When SnRh(001) (P2₁3) (5.1 Å thick) is calculated with PET-OMat-S (machine-learned potential), the γ_surf is 0.92 J m⁻². When AlCuCo(110) (F4̄3m) (9.8 Å thick) is calculated with PBE, the γ_surf is 0.38 J m⁻². When Al₂Ga(100) (C2/m) (7.0 Å thick) is calculated with PBEsol, the γ_surf is 0.71 J m⁻². When Mg₃SSe₂(112̄0) (P3m1) (4.1 Å thick) is calculated with r2SCAN, the γ_surf is 0.48 J m⁻². When the (010) surface of Hg2ZnTe3 (Imm2) (20.6 Å film) is calculated with r2SCAN+rVV10 (remark: doubtful: it includes the strain energy of another functional's geometry), the γ_surf is 0.26 J m⁻². We ran PET-OMAD-S (machine-learned potential) on TiGeSi(001) (C2/c) (8.7 Å thick) and found that its γ_surf is 1.79 J m⁻². When TaVO₄(100) (I4̄m2) (7.7 Å thick) is calculated with PBEsol, the γ_surf is 0.90 J m⁻². We ran LDA on the (11-20) surface of InGaNAs (P3m1) (7.5 Å film) (remark: doubtful: it includes the strain energy of another functional's geometry) and found that its γ_surf is 0.65 J m⁻². When MoHfN₂(112̄0) (P6̄m2) (4.4 Å thick) is calculated with LDA (remark: doubtful: it includes the strain energy of another functional's geometry), the γ_surf is 2.85 J m⁻². When AlCu₂Ag₂(112̄0) (R3m) (4.2 Å thick) is calculated with r2SCAN (remark: doubtful: it includes the strain energy of another functional's geometry), the γ_surf is 1.23 J m⁻². When Ga₄Ni₃(001) (C2/m) (4.6 Å thick) is calculated with PET-OMat-S (machine-learned potential), the γ_surf is 1.06 J m⁻². When CuMnAl₂(110) (P4/mmm) (6.0 Å thick) is calculated with optB88-vdW (remark: doubtful: it includes the strain energy of another functional's geometry), the γ_surf is 1.70 J m⁻². We ran r2SCAN on A-type Y₂O₃(0001) (P3̄m1) (5.9 Å thick) (remark: doubtful: it includes the strain energy of another functional's geometry) and found that its γ_surf is 0.91 J m⁻². In the lab, Y2O3 (cubic, Ia-3) shows a mean surface energy of 1.66 J/m² (surface enthalpy). We ran PBE+D3(BJ) on In(001) (Cmce) (10.1 Å thick) (remark: doubtful: it includes the strain energy of another functional's geometry) and found that its γ_surf is 0.48 J m⁻². As measured, In (I4/mmm) has a mean surface energy of 0.63 J/m² (generally measured just below the melting point). When ordered Hf₀.₅Zr₀.₅C(112̄0) (R3̄m) (6.6 Å thick) is calculated with PBE, the γ_surf is 3.28 J m⁻². We ran PET-OMat-S (machine-learned potential) on the (010) surface of HfSnO4 (Cmmm) (13.6 Å film) and found that its γ_surf is 1.10 J m⁻². When orthorhombic NiGe(010) (5.1 Å thick) is calculated with PBEsol (remark: doubtful: it includes the strain energy of another functional's geometry), the γ_surf is 1.70 J m⁻². We ran MACE-MPA-0 (machine-learned potential) on the (11-20) surface of MoP (P-6m2) (9.6 Å film) and found that its γ_surf is 2.25 J m⁻². We ran SevenNet-l3i5 (machine-learned potential) on Ta₂O₅(010) (Cmmm) (19.5 Å thick) and found that its γ_surf is 0.65 J m⁻². We ran r2SCAN+D3(BJ) on Li₃As(112̄0) (P6/mmm) (11.3 Å thick) (remark: doubtful: it includes the strain energy of another functional's geometry) and found that its γ_surf is 0.67 J m⁻². When ordered In₀.₅Ga₀.₅N(112̄0) (P3m1) (8.4 Å thick) is calculated with PBE+D3(BJ) (remark: doubtful: it includes the strain energy of another functional's geometry), the γ_surf is 1.66 J m⁻². When ordered In₀.₅Ga₀.₅AlS₃(010) (Cm) (5.5 Å thick) is calculated with PBE (remark: doubtful: it includes the strain energy of another functional's geometry), the γ_surf is 0.28 J m⁻². We ran PET-OMat-S (machine-learned potential) on pyrite-type CdSe₂(001) (10.1 Å thick) and found that its γ_surf is 0.17 J m⁻². When Sr₂NF(112̄0) (R3̄m) (3.8 Å thick) is calculated with PET-MAD-S 1.6 (machine-learned potential), the γ_surf is 0.80 J m⁻².